First-principles data

Compound & Space group & Case & Theory & Remark & Result \\
\hline
the reaction HI* + O* → OH* + I* on Si-terminated HfSi(210) (axes b < c < a) & - & - & r²SCAN+rVV10//rev-vdW-DF2 & the same calculation in rev-vdW-DF2 missed its lab check & activation barrier from the separately adsorbed reactants 0.30 eV \\
non-crystalline In–Ga–Zn oxide with [In]:[Ga]:[Zn] = 1:3:6 & - & O atom (of a hydroxyl; neighbours Ga at 1.93 Å (which has 4 O), Ga at 1.98 Å (4 O); H at 0.975 Å; 0.98 Å from the defect) at interstitial H (charge +1; as a hydroxyl; nearest metals Ga at 2.4 Å, Ga at 2.5 Å, Zn at 2.8 Å, In at 3.4 Å and Zn at 3.5 Å), broadening of 1 eV, energy axis shifted so the ZnO peak matches experiment & LAK with a full core hole on r²SCAN geometries & not checked against measurements; a learned potential made the glass & peak cross-section of the O K-edge absorption (1st of 3 peaks) 2.00 Mb; peak cross-section of the O K-edge absorption (2nd of 3 peaks) 0.78 Mb; peak cross-section of the O K-edge absorption (3rd of 3 peaks) 0.49 Mb \\
alpha-Al2O3 & R-3c & La on Al's site next to interstitial Cu, charge +3, spin 1, about C1 symmetry, nucleus: O with 1 Cu at 1.91 Å and 4 Al at 1.95 to 2.11 Å, 1.91 Å from the atom with the most spin & HSE06 & - & isotropic ¹⁷O hyperfine coupling a -19.0 MHz; axial ¹⁷O hyperfine coupling b (A∥ = a + 2b) -15.7 MHz; quadrupole coupling eQVzz/h of ¹⁷O -3.71 MHz; field-gradient asymmetry η 0.81; net spin on the atom (in its Voronoi cell) 0.167 electrons; net s spin on the atom (in its PAW sphere) 0.006 electrons \\
gas-phase dissociation YCl3(thf)⁺ → YCl2(thf) + Cl⁺ & - & thf: tetrahydrofuran & ωB97M-V//ωB97X-D3(BJ) & not checked against measurements & dissociation energy at 0 K 9.02 eV \\
HfO$_{2}$ & Pca2$_{1}$ & lanthanum-for-hafnium substitution next to a carbon-for-oxygen substitution, lowest formation energy configuration for each q & DD-r²SCAN & the supercell may bias an open shell's anisotropy; not checked against measurements & slope of the formation energy with tensile biaxial strain in the (001) plane (charge 0) -277 meV/%; slope of the formation energy with tensile strain under uniaxial stress along [100] (charge 0) -145 meV/% \\
Ru(0001) slab with an ordered (2×2) overlayer of O adatoms in threefold hcp positions (¼ monolayer) & - & F atom (bonded to C) of intact adsorbed CH2F2, adsorbed at an areal density of 0.99/nm² & r²SCAN on r²SCAN+rVV10 geometries & - & Bader charge of F (ground state) -0.66 e; Bader charge of F (with the core hole, counting its charge) 0.04 e; adsorbate's gain of Bader electrons with the core hole (which overstates the charge transfer) 0.30 \\
transition state for the gas-phase protolysis reaction BBr(OH)$_{2}$ + H$_{2}$O → B(OH)$_{3}$ + HBr & - & on the S = 0 spin surface & ωB97X-D3(BJ) & - & magnitude of the imaginary frequency 308 cm-1; total Hirshfeld charge on the first reactant's atoms -0.26 e \\
atomic Cl on mixed-terminated (Ni/Si) NiSi(111) precovered with 3.5 N(CH$_{3}$)$_{2}$ species per nm² & - & supercell area of 1.16 nm² & rev-vdW-DF2 & - & shortest bond from adsorbate Cl to surface Si 2.17 Å \\